Calculated properties

| Formula | Space group | Case | Method | Remark | Result |
|---|---|---|---|---|---|
| Ag₃Ni₃TeO₈ | C2/m | - | DFT (r2SCAN) | - | density of electronic states g(E) within roughly 0.4 eV on either side of the Fermi level 0.212 states/eV per atom; maximum site-projected spin moment 1.547 μB |
| ordered NbWS₃.₅Te₀.₅ | Cm | - | rVV10 | doubtful: it relaxed to a cell whose proportions differ from the given one's by over 8% | density of electronic states g(E) within roughly 0.4 eV on either side of the Fermi level 0.525 states/eV per atom |
| W₃GeSi₅ | Fmm2 | substitutional Bi impurity at the Si site (Bi_{Si}) (next to 1 Ge, 4 Si and 5 W), substitution level 1/15 | rMS-RPBEl | - | density of electronic states g(E) within roughly 0.4 eV on either side of the Fermi level 0.176 states/eV per atom |
| Zr₂Ti₃NbN₆ | Pm | neutral vacancy on the Zr sublattice (V_{Zr}) (site 2 of 2), 24-atom simulation cell | hybrid DFT (HSE06) | - | density of electronic states g(E) within roughly 0.4 eV on either side of the Fermi level 0.270 states/eV per atom |
| Ta₄InC₂As | P6̄m2 | substitutional Sb impurity at the As site (Sb_{As}), substitution level 1/4 | DFT (PBEsol) | - | density of electronic states g(E) within roughly 0.4 eV on either side of the Fermi level 0.380 states/eV per atom |
| NaBa3Ta2O9 | P-3m1 | neutral O vacancy (next to 1 Ta), 45-atom cell | DFT (PBEsol) | - | density of electronic states g(E) within roughly 0.4 eV on either side of the Fermi level 0.534 states/eV per atom |
| Pt2BiSe3 | R-3m | Pb substituting for Bi, 1 in 4 | OFR2 | - | density of electronic states g(E) within roughly 0.4 eV on either side of the Fermi level 0.425 states/eV per atom |
| Mn₂Fe₃Ni₅ | P2/m | neutral vacancy on the Mn sublattice (V_{Mn}), 30-atom simulation cell | DFT (PBEsol) | doubtful: the cells may be in different spin or electronic states, so their differences needn't come from the stated change | density of electronic states g(E) within roughly 0.4 eV on either side of the Fermi level 1.008 states/eV per atom |
| NbIrCo₄ | F4̄3m | neutral N interstitial (Nᵢ), 24-atom simulation cell | vdW-DF-cx | - | density of electronic states g(E) within roughly 0.4 eV on either side of the Fermi level 1.374 states/eV per atom; spin polarization near the Fermi level -40.77 %; net spin magnetisation per cell 19.08 μB; maximum site-projected spin moment 1.337 μB |
| CrMn5Fe2 | I4/mmm | - | r²SCAN+rVV10 | doubtful: the cell may not be fully relaxed | density of electronic states g(E) within roughly 0.4 eV on either side of the Fermi level 0.950 states/eV per atom |
| Ba3Rh7B2 | C2/m | neutral Rh vacancy (6-fold site), 36-atom cell | rev-vdW-DF2 | - | density of electronic states g(E) within roughly 0.4 eV on either side of the Fermi level 0.941 states/eV per atom |
| FeAl₆Si₂ | P6̄2m | substitutional Ge impurity at the Si site (Ge_{Si}), substitution level 1/6 | r²SCAN+SOC | - | density of electronic states g(E) within roughly 0.4 eV on either side of the Fermi level 0.344 states/eV per atom |